Calculated properties

When Ga4AlSbAs4 (I-4m2) is calculated with SevenNet-l3i5 (machine-learned potential), the volume is 24.9 Å3/atom.
We ran r2SCAN on NaScZn4As4 (P2/m) and found that its VRH shear modulus G is 41.26 GPa, its E_Hill is 102.7 GPa, its polycrystalline Poisson's ratio ν (Hill average) is 0.245, its polycrystalline longitudinal sound velocity is 4.773 km s⁻¹ and its shear sound speed (polycrystalline) is 2.775 km s⁻¹.
We ran PBE on Al2SeS (Pmn21) and found that its volume is 25.5 Å3/atom.
When SnSi7Ge8 (P-4m2) (applied [001]–[100] shear of +3%) is calculated with GLLB-SC, the theoretical bandgap is 0.49 eV.
When hcp Al (P63/mmc) (+1% biaxial strain in the (0001) plane, other dimensions held) is calculated with PBEsol, the electronic density of states near the Fermi level (within about 0.2 eV) is 0.427 states/eV per atom and the mean Fermi velocity ⟨vF⟩ is 14.68 10⁵ m/s.
When TaMoS3Te (P3m1) is calculated with r2SCAN+D3(BJ)-ATM, the heat of formation is -0.96 eV/atom.
When stannite Cu2HgSiTe4 (I-42m) (-3.6% biaxial strain in the (001) plane) is calculated with PBEsol, the relative change in the (001) interplanar spacing is 4.556 %.
We ran vdW-DF2 on Sr2NiWS6 (Fm-3m) and found that its electronic density of states near the Fermi level (within about 0.2 eV) is 0.435 states/eV per atom.
We ran r2SCAN on WMoIrCoCu4 (Amm2) (ε_biax = +1% in the (001) plane, all other strains zero) and found that its electronic density of states near the Fermi level (within about 0.2 eV) is 0.882 states/eV per atom, its strain energy is 3.912 meV per atom and its mean biaxial stress (tension positive) is 4.992 GPa.
When BaHfS3 (Pm-3m) is calculated with PBEsol, the D_calc is 5.630 g/cm3, the average nearest-neighbour interatomic distance is 2.682 Å, the lattice parameter a is 4.953 Å and the shortest Hf nearest-neighbor distance is 2.476 Å.
We ran PBEsol on rhombohedral BiAlO3 and found that its volume is 11.0 Å3/atom.
We ran PBE on HgZnSTe (R3m) (remark: without LO-TO splitting) and found that its highest phonon wavenumber at q = 0 (without LO–TO splitting) is 276 1/cm.
When CdMgSTe (R3m) is calculated with PBE (remark: doubtful), the static dielectric constant is 9.7.
We ran LDA on chalcopyrite CdSiAs2 and found that its volume is 23.2 Å3/atom.
When HfZrN2 (P4/mmm) is calculated with r2SCAN (remark: without LO-TO splitting), the highest phonon wavenumber at q = 0 (without LO–TO splitting) is 514 1/cm.
We ran LDA on TaNbN2 (Pmm2) and found that its electronic density of states near the Fermi level (within about 0.2 eV) is 0.071 states/eV per atom.